Simulation summary

At the r2SCAN+rVV10 level, a sheet of trigonal RhNi3Se8 (space group P-3m1, no. 164) (2 layers) shows an electron work function of 5.49 eV. At the EV93 level, the hexagonal Ru3Ni (11-20) surface (space group P-6m2, no. 187) (4.0 Å film) shows an electron work function of 3.81 eV. According to HSE12s, the monoclinic CoNiInSb (100) surface (space group P21, no. 4) (19.4 Å film) has an electron work function of 4.61 eV. At the HISS level, a (10-10) film of Pd4Cu3Ga2 (about 7 Å thick (on the ordered crystal's own axes)) shows an electron work function of 4.41 eV. According to r2SCAN, the orthorhombic Zr2AuC (001) surface (space group Cmcm, no. 63) (4.7 Å film) has an electron work function of 3.55 eV. At the vdW-DF level, the orthorhombic In2Al (010) surface (space group Fddd, no. 70) (4.8 Å film) shows an electron work function of 3.98 eV. At the WC level, the (101) surface of Zr3NbCu2 (space group P4/mmm) (9.3 Å film) shows an electron work function of 3.72 eV. According to r2SCAN, the tetragonal Ga2SnBi2 (101) surface (space group I4/mmm, no. 139) (3.7 Å film) has an electron work function of 4.40 eV.